BaRhF5 (space group C2/c) by r2SCAN meta-GGA => net moment 0.0 μB/atom
Pr2NBr2Cl (space group Ibam) by r²SCAN+rVV10 (remark: 4f moments left out) => net moment 0.0 μB/atom
W7MoSe16 (space group P-6m2) by r²SCAN+rVV10 => net moment 0.0 μB/atom
Ag8Zn3NiSc4F28 (space group P-1) by r2SCAN meta-GGA (remark: the magnetic order is undecided) => net moment 0.0 μB/atom
orthorhombic Y6Mg5Sn (space group Cmmm) by r2SCAN meta-GGA => net moment 0.0 μB/atom
tetragonal double perovskite Sr2CdWO6 by HSE06 hybrid DFT => net moment 0.0 μB/atom
tetragonal DyRhH2 (space group P4/mmm) by r2SCAN meta-GGA (remark: 4f moments left out) => net moment 0.0 μB/atom
hexagonal PrPt3Cu2 (space group P6/mmm) by r2SCAN meta-GGA (remark: 4f moments left out) => net moment 0.0 μB/atom
orthorhombic LaRhS3 (space group Pnma) by r²SCAN+rVV10 => net moment 0.0 μB/atom
cubic Lu2Sn2O7 (space group Fd-3m) by r²SCANh => net moment 0.0 μB/atom
ZrTaSb (space group I4/mmm) by r2SCAN meta-GGA => net moment 0.0 μB/atom
CuMn2O6 (space group P-31m) by r²SCAN+U => net moment 0.3 μB/atom
Ca3Ag3Ga8 (space group Immm) by r2SCAN meta-GGA => net moment 0.0 μB/atom
rhombohedral ZrNiZn4 (space group R3m) by r2SCAN meta-GGA => net moment 0.0 μB/atom
monoclinic Sr15Cu8ScO24 (space group C2) by r²SCAN+U => net moment 0.0 μB/atom
triclinic Ti2Ta4Nb5 (space group P-1) by r2SCAN meta-GGA => net moment 0.0 μB/atom
ReCd11As24 (space group C222) by r²SCAN+rVV10 => net moment 0.1 μB/atom
triclinic Lu7ZrW8O32 (space group P1) by r²SCAN+U => net moment 0.1 μB/atom
tetragonal LiRh2Si2 (space group P4/mbm) by r2SCAN meta-GGA => net moment 0.0 μB/atom
hexagonal Ni2HfSi (space group P63/mmc) by DFT (PBEsol) => net moment 0.0 μB/atom
hexagonal YAgGe (space group P-62m) by r2SCAN meta-GGA => net moment 0.0 μB/atom
orthorhombic Sr2MoO4 (space group Cmce) by r²SCAN+U+rVV10 => net moment 0.0 μB/atom
Y4CS3 (space group R-3m) by r²SCAN+rVV10 => net moment 0.0 μB/atom
hexagonal HfTiZnN (space group P63mc) by r2SCAN meta-GGA => net moment 0.0 μB/atom
tetragonal SnSe2 (space group I-42d) by r²SCAN+rVV10 => net moment 0.0 μB/atom
triclinic Ag16Hg7AuGe8O32 (space group P1) by r2SCAN meta-GGA (remark: the magnetic order is undecided) => net moment 0.0 μB/atom
cubic Nb6RhAu (space group Pm-3) by DFT (PBEsol) => net moment 0.0 μB/atom
hcp Tm by r2SCAN meta-GGA (remark: 4f moments left out) => net moment 0.6 μB/atom; vs expt.: saturation moment per atom 7.14 μB (extrapolated to 0 K)
tetragonal CrNi14Ge (space group P4/mmm) by r2SCAN meta-GGA => net moment 0.3 μB/atom
CaZn15Si8O32 (space group P1) by r²SCANh => net moment 0.0 μB/atom
rhombohedral Ra3Bi2O8 (space group R-3m) by r2SCAN meta-GGA => net moment 0.0 μB/atom
orthorhombic HgZn2O3 (space group Fdd2) by r2SCAN meta-GGA => net moment 0.0 μB/atom